First-principles data

| Crystal | Space group | System | Theory | Remark | log10 of the sulfur solubility (atoms per host atom) at 100 °C | log10 of the sulfur solubility (atoms per host atom) at 400 °C | log10 of the sulfur solubility (atoms per host atom) at 800 °C |
|---|---|---|---|---|---|---|---|
| cubic TaC (tantalum carbide) | Fm-3m | sulfur interstitial, S_C plus the kicked-out C atom, p_H₂S = p_H₂ = 1 bar, competing compounds not considered | RPBE on rescaled r²SCAN geometries | not checked against measurements; the small cell strains the interstitial, raising its energy | -100.8 | -56.8 | -36.3 |
| tetragonal IrO₂ (iridium oxide) | P4₂/mnm | sulfur interstitial, S_O plus the kicked-out O atom, p_H₂S = p_H₂ = 1 bar, competing compounds not considered | RPBE on rescaled r²SCAN geometries | not checked against measurements | -65.7 | -37.8 | -24.8 |
| cubic WN (tungsten mononitride) | Pm-3m | sulfur interstitial, S_N plus the kicked-out N atom, p_H₂S = p_H₂ = 1 bar, competing compounds not considered | PBEsol on rescaled r²SCAN geometries | not checked against measurements; the lowest interstitial has a host atom off its site, which may take a high barrier to reach; in the undisturbed crystal it would dissolve less, bind to vacancies more strongly and perhaps move faster | -42.5 | -24.7 | -16.2 |